First-principles data

PBE gives a neutral Al-on-Hf antisite in HfAl3 (space group C2/m) (32-atom cell, Hf-rich) (remark: doubtful: it includes the strain energy of another functional's geometry) a formation enthalpy of 2.9 eV.

PBEsol predicts that magnesium cadmium zinc sulfide (MgCd2ZnS4) (space group Cm) has a wavenumber of the lowest-lying optical phonon at the Brillouin zone centre (negative if imaginary) of 48.22 1/cm.

PBE+D3(BJ) predicts that Sb on the Sn site (next to 6 S) in Sn4S7Se (space group R3m) (1 out of 8) (remark: doubtful: the moment doesn't fit the electron count, so bands are partly filled on this k-mesh) has a total spin moment m_s of the cell of 0.529 μB and a highest spin magnetic moment among all atomic sites of 0.068 μB.

PBE predicts that a neutral missing C atom in TiCrCN (space group R3m) (supercell of 28 atoms) (remark: not the ground state) has an average outward movement of the atoms coordinating the defect site of 0.140 Å and a maximum host-atom displacement Δr_max of 0.180 Å.

LDA gives the (001) surface of rock-salt TaC (space group Fm-3m) (13.4 Å film) a density of states within about 0.2 eV of the Fermi energy of 0.264 states/eV per atom.

LDA predicts that the (11-20) surface of HfWC (space group P3m1) (7.8 Å film) has a calculated E_gap of 0.0 eV.

PBEsol gives a (001)-oriented rock-salt HfN surface (9.0-Å-thick slab) a density of states within about 0.2 eV of the Fermi energy of 0.435 states/eV per atom.

AM05 gives a (110)-oriented intermetallic TiVMnFe surface (space group P4mm) (6.1-Å-thick slab) (remark: doubtful) a work function of 4.2 eV.